Simulation summary

We ran r2SCAN meta-GGA on TaMo4 [I4/mmm] and found that its hyperbolic bandwidth is 0.00 eV, its chroma C* is 2, its CIELAB lightness is 82, its colour coordinate a* is 0.00, its CIELAB b* is 1 and its smallest principal plasma frequency ħω_p is 6.20 eV.

We ran r2SCAN+rVV10 on MAX-phase Hf2SnN and found that its hyperbolic bandwidth is 0.00 eV, its chroma C* is 5, its CIELAB lightness is 78, its colour coordinate a* is -4, its CIELAB b* is -2 and its smallest principal plasma frequency ħω_p is 3.78 eV.

We ran r2SCAN meta-GGA on InTaS2 [P63/mmc] and found that its hyperbolic bandwidth is 0.34 eV, its chroma C* is 10, its CIELAB lightness is 65, its colour coordinate a* is 7, its CIELAB b* is 8 and its smallest principal plasma frequency ħω_p is 2.88 eV.

We ran r2SCAN meta-GGA on Sc2Ru6C [Fm-3m] and found that its hyperbolic bandwidth is 0.00 eV, its chroma C* is 17, its CIELAB lightness is 82, its colour coordinate a* is -7, its CIELAB b* is 15 and its smallest principal plasma frequency ħω_p is 4.68 eV.